| compound | symmetry | system | method | remark | result |
|---|---|---|---|---|---|
| AsCoRh | P-62m, no. 189 | - | r2SCAN | - | calculated band gap 0.0 eV |
| ordered SnS0.75Se0.25 | - | atomically thin sheet, +1.5% biaxial strain in its plane | PBEsol | - | mean distance to the nearest neighbour 2.621 Å; height between the outermost atoms 8.252 Å; shortest distance from Sn to its first shell of neighbours 2.576 Å; longest distance from Sn to its first shell of neighbours 3.127 Å |
| Ge5Sn | P3m1, no. 156 | - | LAK | doubtful | density of states within about 0.2 eV of the Fermi level 0.023 states/eV per atom |
| Ge2Pt2Th | P4/nmm, no. 129 | +2% biaxial strain in the (001) plane | r2SCAN+D3(BJ) | - | density of states within about 0.2 eV of the Fermi level 0.370 states/eV per atom; mean in-plane stress, positive in tension 3.334 GPa |